First-principles data

Crystal & Space group & Case & Method & Remark & Result \\
\hline
Sc2FeGa4Ge2 & I4/mmm & - & DFT (PBEsol) & - & formation energy per atom -0.52 eV atom⁻¹ \\
iron indium sulfide (FeIn$_2$S$_4$) & I$\bar{4}$, tetragonal & -1.5% isotropic strain within the (110) plane & DFT (PBEsol) & - & average volume per atom 22.8 Å³ per atom \\
Hf2GaAl3 & R-3m & - & BEEF-vdW & without LO-TO splitting & highest phonon wavenumber at q = 0 (without LO–TO splitting) 471 1/cm \\
CdMg$_4$S$_3$Te$_2$ & Imm2, orthorhombic & - & WC & - & average volume per atom 27.0 Å³ per atom \\
intermetallic SnNi$_3$Au$_3$In$_3$ & P3m1, trigonal & - & r2SCAN meta-GGA & - & average volume per atom 19.1 Å³ per atom \\
Pd6AlSb & Amm2 & - & HSE06 hybrid DFT & doubtful: it includes the strain energy of another functional's geometry & configurational energy (P4/mmm ordering taken as zero) 1.457 meV atom⁻¹ \\
HfZr2Se6 & P-31c & -1% biaxial strain in the (0001) plane & r²SCAN+D3(BJ) & - & electron effective mass m* 0.46 m_0 \\
magnesium silver indium telluride MgAgInTe$_3$ & Cm, monoclinic & - & DFT (PBEsol) & - & formation energy per atom -0.40 eV atom⁻¹ \\
vanadium molybdenum carbide V$_2$MoC$_2$ & Cmc2$_1$, orthorhombic & - & r2SCAN meta-GGA & - & electronic density of states near the Fermi level (within about 0.2 eV) 0.543 states/eV per atom \\
NaAgCdSeS & P3m1, trigonal & - & CHGNet 0.3.0 (machine-learned potential) & - & average volume per atom 23.7 Å³ per atom \\
intermetallic Cr$_3$PtAu$_4$ & P2/m, monoclinic & - & DFT (PBEsol) & - & S-wave velocity of the polycrystalline material 1.790 km/s; Debye temperature Θ$_D$ from the average sound velocity 240.7 K \\
Ta3Nb2Rh & P4/mmm & -1.5% biaxial strain in the (001) plane & MACE-MPA-0 (machine-learned potential) & - & strain energy 9.120 meV atom⁻¹; average in-plane stress (tensile positive) -5.565 GPa \\
ruthenium cobalt nickel silicide RuCo$_2$Ni$_2$Si$_{10}$ & R3m, rhombohedral & - & r2SCAN meta-GGA & - & lattice parameter along the a axis 3.775 Å; lattice parameter c 47.80 Å; mass per unit volume 5.211 g/cm^3; mean nearest-neighbour distance 2.296 Å; distance from ruthenium to the closest atom in its first coordination shell 2.378 Å; maximum distance from Ru to its first-shell neighbors 2.568 Å \\
C3H6Cl6Si3 & P-1 & at 0.5 GPa & rev-vdW-DF2 & - & harmonic mean of the directional hole effective masses 2.709 m_0 \\
CsCl-type cobalt monosilicide & Pm$\bar{3}$m, cubic & -3% isotropic strain within the (001) plane & WC & - & net magnetization 0.23 μ_B/atom \\
Ge3SiC2 & Cm & at 2.5 GPa & r²SCAN-L & - & electronic density of states near the Fermi level (within about 0.2 eV) 0.060 states/eV per atom \\